RuAl (space group Pm-3m), Si on Ru's site / PBEsol on r²SCAN geometries (remark: not checked against measurements) / solution energy (against bulk Si and bulk Ru): 0.58 eV
low-density amorphous form of SiO2, one CO2 molecule, at the minimum-energy site of one simulation cell, centre 3 Å from the closest atom of the guest-free glass, closest contact C···O = 3.01 Å / rev-vdW-DF2 on r²SCAN+rVV10 geometries (remark: not checked against measurements; the glass is a bond-switching model) / solution energy (from the free gas, negative if bound): -0.37 eV
single La interstitial in amorphous SiO2 containing one OH group for every six Si atoms, q = +3 e, Fermi level in mid-gap, arithmetic mean over the global-minimum sites of the cells / HSE06 on r²SCAN geometries (remark: not checked against measurements; the glass is a bond-switching model) / solution energy (against a free La atom): -5.67 eV
Li_i in amorphous Zr2Al2O7, q = +1 e, Fermi level in mid-gap, arithmetic mean over the global-minimum sites of the cells / DD-PBE0 on r²SCAN geometries (remark: not checked against measurements; a learned potential made the glass) / solution energy (against a free Li atom): -4.04 eV
TiB2 (space group P6/mmm), Al on B's site, rich limits set by the pure elements or spontaneous vacancies, ignoring other compounds / RPBE on r²SCAN geometries (remark: not checked against measurements; may not be converged with the cell's size) / solution energy (Ti-rich, Al from bulk Al): 2.97 eV / solution energy (B-rich, Al from bulk Al): 4.52 eV
hydrogenated amorphous Si network (H12Si108) in which 10% of the atoms are H, one CO2 molecule, at the minimum-energy site of one simulation cell, centre 2.11 Å from the closest atom of the guest-free glass, closest contact O···H = 2.26 Å / PBE0-D3(BJ) on r²SCAN+rVV10 geometries (remark: not checked against measurements; a learned potential made the glass; for the intact gas, which may also react with the glass) / solution energy (from the free gas, negative if bound): 0.06 eV
organosilicate glass (SiCOH) with CH3/Si = 1 (Si22C22O33H66 model), one CO2 molecule, at the minimum-energy site of one simulation cell, centre 1.25 Å from the closest atom of the guest-free glass, closest contact O···H = 2.53 Å / r²SCAN+rVV10 (remark: not checked against measurements; the glass is a bond-switching model) / solution energy (from the free gas, negative if bound): -0.40 eV / zero-point correction to the solution energy: 0.02 eV
amorphous SiBCN with 8 at.% H (Si28B24N54C8H10 model), one triplet O2 molecule, at the minimum-energy site of one simulation cell, centre 2.66 Å from the closest atom of the guest-free glass, closest contact O···H = 2.27 Å / rev-vdW-DF2 on r²SCAN+rVV10 geometries (remark: not checked against measurements; the glass is a bond-switching model; the search can miss sites where the gas takes an electron or reacts; another electronic state may be lower; a lower site may be missing) / solution energy (from the free gas, negative if bound): -0.41 eV
SiCO glass without hydrogen (carbon content 9 at.%, represented by Si42C10O64), one Kr atom, at the minimum-energy site of one simulation cell, centre 3.48 Å from the closest atom of the guest-free glass, closest contact Kr···O = 3.49 Å / rev-vdW-DF2 on r²SCAN+rVV10 geometries (remark: not checked against measurements; the glass is a bond-switching model) / solution energy (from the free gas, negative if bound): -0.35 eV
extra Mo atom in organosilicate glass (SiCOH) with one methyl group to three Si, q = +2 e, Fermi level in mid-gap, arithmetic mean over the global-minimum sites of the cells / PBEsol on r²SCAN geometries (remark: not checked against measurements; the glass is a bond-switching model) / solution energy (against bulk Mo): 6.51 eV / solution energy (against a free Mo atom): -0.61 eV
tetragonal TiAlN2 (space group I4_1/amd), Co-on-Ti substitution (Co_Ti), ordered alloy / RPBE on r²SCAN geometries (remark: not checked against measurements) / solution energy (against bulk Co and bulk Ti): 3.39 eV
orthorhombic MoN (space group Pnma), Ni at an interstitial site (Ni_i) / r2SCAN (remark: not checked against measurements; the perfect host can distort, which makes this less sure) / solution energy (against bulk Ni): 4.81 eV
porous organosilicate glass (SiCOH) with a CH3:Si ratio of 2:3 (Si27C18O45H54 model), one HCl molecule, at the minimum-energy site of one simulation cell, centre 2.9 Å from the closest atom of the guest-free glass, closest contact H···O = 1.89 Å / rev-vdW-DF2 on r²SCAN+rVV10 geometries (remark: not checked against measurements; the glass is a bond-switching model) / solution energy (from the free gas, negative if bound): -0.37 eV
Sr dissolved interstitially in a-SiCN:H with 39% H, q = +2 e, Fermi level in mid-gap, arithmetic mean over the global-minimum sites of the cells / r²SCAN+rVV10 on r²SCAN geometries (remark: not checked against measurements; the glass is a bond-switching model; the glass settled further in some cells) / solution energy (against bulk Sr): -0.29 eV / solution energy (against a free Sr atom): -2.27 eV
cubic AuAl2 (space group Fm-3m), V_Au–C complex, C uptake from CH4 with H2 evolution, at a site bordered by 6 Al, counting the cost of creating the vacancy by moving one Au to its elemental phase / RPBE on rescaled r²SCAN geometries (remark: not checked against measurements) / solution energy (without zero-point energy): 5.03 eV / solution energy (with zero-point energy from r2SCAN): 4.43 eV
Cs_i in amorphous SiO2, q = +1 e, Fermi level in mid-gap, arithmetic mean over the global-minimum sites of the cells / DD-PBE0 on r²SCAN geometries (remark: not checked against measurements; a learned potential made the glass) / solution energy (against a free Cs atom): -3.80 eV
amorphous SiOCN with 11% H (modelled as Si40O40N18C10H14), one CH4 molecule, at one cell's lowest site, centred 2.76 Å from the nearest atom of the undisturbed glass, closest contact H to H 2.38 Å / r²SCAN+rVV10 (remark: not checked against measurements; the glass is a bond-switching model) / solution energy (from the free gas, negative if bound): -0.34 eV / zero-point correction to the solution energy: 0.05 eV
cubic NiAl (space group Pm-3m), S at an interstitial site (S_i), S at its most stable position, relative to S2 gas / r²SCAN+rVV10 on rescaled r²SCAN geometries (remark: not checked against measurements) / solution energy (without zero-point energy): 3.50 eV / solution energy (with zero-point energy from r2SCAN): 3.55 eV
trigonal Ta2C (space group P-3m1), V_Ta–H complex, H adjacent to 3 Ta, relative to the vacancy-free host and H2 gas, pure Ta as reservoir for the removed Ta / RPBE on rescaled r²SCAN geometries (remark: not checked against measurements) / solution energy (without zero-point energy): 4.26 eV / solution energy (with zero-point energy from r2SCAN): 4.33 eV
cubic W (space group Im-3m), H–vacancy complex, H coordinated by 5 W, vacancy formation energy included, H referenced to gas-phase H2 / PBEsol on rescaled r²SCAN geometries (remark: not checked against measurements; it has a very soft mode at the vacancy, so its vibrations are rough) / solution energy (with zero-point energy from r2SCAN): 2.95 eV
Sb_i in amorphous Al2O3, q = +1 e, Fermi level in mid-gap, arithmetic mean over the global-minimum sites of the cells / r2SCAN (remark: not checked against measurements; a learned potential made the glass) / solution energy (against bulk Sb): 2.83 eV / solution energy (against a free Sb atom): 0.29 eV
cubic CoSi2 (space group Fm-3m), W-on-Co substitution (W_Co), chemical-potential range limited by precipitation of the pure elements or by vacancies forming spontaneously, without other compounds as competing phases / r2SCAN (remark: not checked against measurements) / solution energy (Co-rich, W from bulk W): 3.24 eV / solution energy (Si-rich, W from bulk W): 2.01 eV
orthorhombic NiSi (space group Pnma), Pt-on-Ni substitution (Pt_Ni), chemical-potential range limited by precipitation of the pure elements or by vacancies forming spontaneously, without other compounds as competing phases / r2SCAN (remark: not checked against measurements) / solution energy (Ni-rich, Pt from bulk Pt): -0.30 eV / solution energy (Si-rich, Pt from bulk Pt): -1.25 eV
cubic Al3Sc (space group Pm-3m), Mg-on-Al substitution (Mg_Al) / optB86b-vdW on r²SCAN geometries (remark: not checked against measurements) / solution energy (against bulk Mg and bulk Al): 0.46 eV